First-principles data

Calculations on LaCsGe2O6 (P4/mmm) with PBEsol yield a density of states within about 0.2 eV of the Fermi energy of 0.141 states/eV per atom.
With PBEsol, we obtain for Ti3Y5Sb8 (R-3m) an E_f of -0.8 eV atom⁻¹.
With PBEsol, we obtain for ordered Ta0.5Nb0.5Mo6 (R-3) (+1.5% biaxial strain in the (0001) plane) a volume per atom of 16 A^3/atom.
With SOGGA, we obtain for Sc2MnCdC (P4/mmm) (remark: not the ground state; doubtful: it includes the strain energy of another functional's geometry) an E_f of -0.4 eV atom⁻¹.
Calculations on SnPtSe3 (C2/m) (+1.8% shear strain between [100] and [010]) with HSE06 yield a calculated band-gap energy of 1.6 eV.
With PBEsol, we obtain for disodium hexafluoroiridate (P-31m) (-0.5% biaxial strain in the (0001) plane) a density of states within about 0.2 eV of the Fermi energy of 0.837 states/eV per atom, a spin polarization P close to the Fermi level of -98.03 %, a largest local spin magnetic moment μ_spin of 0.553 μB, a total energy per atom referenced to zero strain of 0.108 meV/atom and a direction-averaged in-plane stress σ_ip (positive for tension) of -0.279 GPa.
With vdW-DF2, we obtain for ReNb2ZrS8 (P3m1) (+6.75% shear strain between [1-100] and [11-20]) a density of states within about 0.4 eV of the Fermi energy of 0.560 states/eV per atom.
With HSE06, we obtain for Mo5Ti2 (C2/m) a volume per atom of 15 A^3/atom.
With PET-OMAD-S (machine-learned potential), we obtain for Zr2MoC2 (P-6m2) a lowest ω_opt(Γ) (< 0 if imaginary) of -69.60 cm⁻¹.
With PBEsol, we obtain for ZnCo3Mn5Nb3 (P3m1) (-0.75% uniaxial strain along [0001]) a volume per atom of 12 A^3/atom.
Calculations on In6CN2 (C2/m) with r2SCAN yield an E_f of 0.3 eV atom⁻¹.
Calculations on chalcopyrite CuBSe2 (I-42d) (at 3 GPa) with SCAN yield a calculated band-gap energy of 1.6 eV.